Computed values

crystal; space group; case; theory; remark; surface energy γ [J/m²]
ordered Ga0.5Al0.5Sb(110) surface; I-42d, tetragonal; t_film = 17.4 Å; PET-OMAD-S+D3(BJ) (machine-learned potential); -; 0.82
La2Au2Al; P4/mbm; (101) surface, 10.8 Å film; DFT-PBEsol; -; 1.07
C4 Nb1 Si2 W1(11-20) surface; P3m1, trigonal; t_film = 4.7 Å; PET-OMat-S (machine-learned potential); -; 1.93
ordered SrMg0.5Zn0.5Bi2(100) surface; I-4m2, tetragonal; t_film = 6.8 Å; SevenNet-0 (machine-learned potential); -; 0.38
Ru(11-20) surface; R-3m, rhombohedral; t_film = 6.7 Å; DFT (LDA); doubtful: it includes the strain energy of another functional's geometry; 3.79
Ba1 F6 Ti1(11-20) surface; R-3m, rhombohedral; t_film = 3.7 Å; vdW-DF-cx; doubtful: it includes the strain energy of another functional's geometry; 0.43
Mg1 Zr2(10-11) surface; C2/m, monoclinic; t_film = 8.2 Å; r²SCAN+SOC; doubtful: it includes the strain energy of another functional's geometry; 1.47
Ba1 Cl6 In1 Li1(11-20) surface; P312, trigonal; t_film = 9.9 Å; HISS; doubtful: it includes the strain energy of another functional's geometry; 0.25